Task: estimate the PBE0-D3(BJ)//ωB97X-D3(BJ) result for the gas-phase dissociative ionization e⁻ + ZnH(NEt2) → Zn(NEt2) + H⁺ + 2 e⁻ (remark: not checked against measurements).
Answer: thermodynamic threshold energy at 0 K 17.02 eV

Task: estimate the PBE0-D3(BJ)/SMD//B3LYP-D4 with no outer waters result for the change from [HfF(OH)3(H2O)2] (distorted octahedron, spin multiplicity 1) to [HfF(OH)3(H2O)] (trigonal bipyramid, spin multiplicity 1) in aqueous medium (atom balance closed with H2O(liq)) (remark: not checked against measurements).
Answer: standard Gibbs energy change (ΔG°, 25 °C) 11.5 kJ mol⁻¹

Task: estimate the a collision-limit estimate on ωB97M(2)//PBE0-D3(BJ) result for the gas-phase reaction [ZnH(SMe)]2 → 2 ZnH(SMe) (remark: not checked against measurements).
Answer: upper-bound log10 k(p→∞) at 200 °C, with k in s⁻¹ 5.8, upper-bound log10 k(p→∞) at 300 °C, with k in s⁻¹ 8.1 and upper-bound log10 k(p→∞) at 400 °C, with k in s⁻¹ 9.6

Task: estimate the RPBE result for manganese at the Σ5 (210)[001] symmetric tilt grain boundary in fcc rhodium (area per solute atom of 0.81 nm²) (remark: the same calculation in r2SCAN missed its lab check).
Answer: energy change on moving the solute from a substitutional site in bulk Rh to the most stable segregation site 0.00 eV